r2SCAN+U run on VBa2O4 (P21/c) finished: mean on site force constant (Ba) = 95 N/m, mean on site force constant (V) = 502 N/m, mean on site force constant (O) = 161 N/m